Simulation summary

r2SCAN molecular dynamics run on surface-fluorinated monoclinic HfO2(-111) (F areal density 18.3 nm⁻²), one impact of a neutral 35 eV Ar atom, incident along the normal, aimed at a point 0.1 Å from the highest atom, which is F, on a line that passes 0.08 Å from F 1.8 Å above the top and 0.69 Å from Hf at the top, slab at 0 K, at the moment of the greatest force on the projectile (remark: the total energy wasn't well conserved; one trajectory, not a mean) finished: projectile kinetic energy Ek = 10.12 eV